{"formula": "Ru2LaP2(101) slab", "sg": "I4/mmm, #139", "case": "11.3 Å thick film", "xc": "DFT-r2SCAN", "remark": "doubtful: it includes the strain energy of another functional's geometry", "surface energy [J/m²]": 1.6}
{"formula": "Mg2BaLi2Si2(10-10) slab", "sg": "R-3m, #166", "case": "3.9 Å thick film", "xc": "DFT-HSE06", "remark": "doubtful: it includes the strain energy of another functional's geometry", "surface energy [J/m²]": 0.8}
{"formula": "Sn2ZnSr(010) slab", "sg": "P2_1/m, #11", "case": "11.3 Å thick film", "xc": "DFT-HSE06", "remark": "doubtful: it includes the strain energy of another functional's geometry", "surface energy [J/m²]": 0.6}
{"formula": "NiPd2Pt2Fe4(100) slab", "sg": "C2/m, #12", "case": "16.1 Å thick film", "xc": "EAM (force field)", "surface energy [J/m²]": 2.2}